We ran r²SCAN on Ta2V3Ge (space group P63/mmc) and found that its magnetization M is 0.00 μB per atom. When B1 Co1 W1 (space group #62) is calculated with GGA-PBEsol, the magnetization M is 0.00 μB per atom. When berndtite (tin disulfide) (space group #164) is calculated with HSE06+D3, the magnetization M is 0.00 μB per atom. When KLiLu2O4 (space group R3m) is calculated with HSE, the magnetization M is 0.00 μB per atom. We ran r²SCAN on O1 Sn1 Ti3 (space group #63) and found that its magnetization M is 0.00 μB per atom. When Cs2 Hf1 Li1 Na1 O4 (space group #2) is calculated with HSE, the magnetization M is 0.00 μB per atom. We ran r²SCAN on Bi1 Pt3 Sn2 (space group #63) and found that its magnetization M is 0.00 μB per atom. We ran r2SCAN+U on Cd1 O9 V4 (space group #85) and found that its magnetization M is 0.00 μB per atom.